Calculated properties

1. TaNbCN in Pmm2, constrained to the TaWCN lattice: hybrid DFT (HSE06) calculated band gap 0.00 eV
2. ordered Si<sub>0.3</sub>Ge<sub>0.7</sub> in R3m, biaxially strained by +2% in the (0001) plane, cell otherwise fixed: DFT (PBEsol) (remark: doubtful: the gap is so narrow that the bands may be crossed or inverted) calculated band gap 0.08 eV
3. MgScTiCSn in Pmmm, +2.25% strain along [010], no Poisson relaxation: MACE-MPA-0 (machine-learned potential) energy relative to the unstrained cell 3.924 meV/atom, uniaxial stress, positive in tension 3.142 GPa
4. Cu<sub>2</sub>CrInO<sub>4</sub> in C2/m: PET-OMat-S (machine-learned potential) (remark: not the ground state) bulk modulus 133 GPa
5. IrGe in Pnma: DFT (PBEsol) bulk modulus 192 GPa
6. VHfMoC<sub>3</sub> in P-3m1: DFT (r2SCAN) formation energy -0.52 eV per atom
7. In<sub>2</sub>Al<sub>2</sub>NP<sub>3</sub> in Amm2: MACE-MPA-0+D3(BJ) (machine-learned potential) volume 19.6 Å³ per atom
8. NbW<sub>3</sub> in Immm, under 4 GPa: DFT (PBEsol) volume 15.8 Å³ per atom
9. V<sub>3</sub>C<sub>2</sub>N in Immm: DFT (PBEsol) volume 8.6 Å³ per atom
10. bct silicon in I4/mmm, under 6 GPa: TASK calculated band gap 0.29 eV [experimental value: Si (phase not stated) at ambient pressure: band gap = 1.12 eV (indirect, intrinsic)]
11. Rh<sub>2</sub>In<sub>3</sub> in P-3m1, -2.4% strain along [0001], no Poisson relaxation: hybrid DFT (HSE06) lowest optical phonon at the zone centre (negative if imaginary) 107.3 cm⁻¹
12. SnHfSi2O8 in P2/m: DFT (PBEsol) static dielectric constant 17.8
13. VMo in Cmm2, constrained to the NbMo lattice: mBEEF density of states within about 0.2 eV of the Fermi level 1.118 states/eV per atom
14. B20 cobalt monosilicide in P2<sub>1</sub>3, uniaxial strain ε = +2.4% along [110]: GFN1-xTB (tight binding) lowest optical phonon at the zone centre (negative if imaginary) 159.5 cm⁻¹
15. K<sub>2</sub>CdSnCl<sub>6</sub> in R-3: PET-OMAD-S (machine-learned potential) volume 28.8 Å³ per atom
16. Li<sub>3</sub>Lu<sub>2</sub>ScPt<sub>3</sub>Si<sub>3</sub> in Imm2: r2SCAN+SOC (remark: doubtful: it includes the strain energy of another functional's geometry) formation energy -0.93 eV per atom